DFT results

crystal; symmetry; case; theory; remark; result
monoclinic SnVSe4; Pc; -; SCAN; doubtful: it includes the strain energy of another functional's geometry; heat of formation -0.38 eV/atom
orthorhombic ordered PbHf0.5Ti0.5O3; Amm2; -; MACE-MPA-0 (machine-learned potential); -; atomic volume 13.9 Å³ per atom
tetragonal ordered Al0.75In0.25; I4/mmm; (001) in-plane biaxial strain of +2%, no out-of-plane cell relaxation; DFT-PBEsol; -; minimum optical phonon frequency ω_min at the Γ point (imaginary modes negative) 118.7 cm⁻¹
GaSBr; Pmmn; -; rev-vdW-DF2; doubtful; reciprocal of the direction-averaged inverse hole effective mass 0.686 m0
W2GeSiO8; Cmm2; -; DFT (LDA); -; density of states within about 0.4 eV of the Fermi energy 0.324 states/eV per atom
orthorhombic ZnSiN2; -; -3% [001] uniaxial strain; PBE+D3; -; atomic volume 10.2 Å³ per atom
cubic ThPdSn; F-43m; with the lattice vectors of ThNiSn; DFT-HSE06; -; calculated band gap E_g 0.63 eV
A15 V3Si; -; -2% biaxial strain parallel to (001); DFT-PBEsol; -; density of states within about 0.2 eV of the Fermi energy 1.298 states/eV per atom
hexagonal Mg2Bi; P-6m2; -; DFT-r2SCAN; -; atomic volume 25.9 Å³ per atom
rhombohedral ordered K0.5Li0.5NbO3; R3; -; SevenNet-0 (machine-learned potential); -; minimum optical phonon frequency ω_min at the Γ point (imaginary modes negative) 41.29 cm⁻¹
rhombohedral ordered InGa0.5Al0.5Se3; R3; -; DFT-r2SCAN; doubtful: it includes the strain energy of another functional's geometry; heat of formation -0.66 eV/atom
hexagonal B2NP; P-6m2; -; rev-vdW-DF2; -; "cell length a 2.922 Å; cell length c 6.668 Å; theoretical density 2.243 g/cm³; mean NN distance 1.687 Å"